Calculated properties

Formula & Symmetry & Case & Method & Remark & Result \\
\hline
Ta$_2$VO$_6$ & C2/m, No. 12 & - & DFT (PBEsol) & - & lowest optical phonon at the zone centre (negative if imaginary) 102.4 cm⁻¹ \\
YFeF$_6$ & Fm$\bar{3}$m, No. 225 & - & PET-OMat-S (machine-learned potential) & without LO-TO splitting & top optical phonon 604 cm⁻¹ \\
TiPt$_2$S$_2$Se$_4$ & P$\bar{3}$m1, No. 164 & neutral Ti-on-Pt antisite (TiPt), 36-atom cell, chemical potentials of the pure elements & vdW-DF2 & doubtful: it includes the strain energy of another functional's geometry & defect formation energy -2.67 eV \\
CuGe & P6$_3$/mmc, No. 194 & - & r2SCAN meta-GGA & - & density of states within about 0.2 eV of the Fermi level 0.327 states/eV per atom; mean Fermi velocity 11.18 10⁵ m/s \\
K$_4$Au$_7$Ge$_2$ & R$\bar{3}$m, No. 166 & Al dopant on a Ge site (AlGe), 1/4 substitution & r2SCAN+SOC & - & density of states within about 0.4 eV of the Fermi level 0.233 states/eV per atom \\
BaAl$_2$S$_2$Se$_2$ & Cccm, No. 66 & - & DFT (PBEsol) & - & calculated band gap 3.24 eV \\
HfZr$_2$Ru$_3$Co$_3$Al$_3$ & Imm2, No. 44 & - & HSE06 hybrid DFT & - & energy of formation -0.71 eV per atom \\
AgNiPtO$_4$ & Imma, No. 74 & neutral vacancy on the Ag sublattice (VAg), 28-atom simulation cell & HSE12s & - & net spin moment of the cell 3 μB; largest spin moment on one atom 1.305 μB \\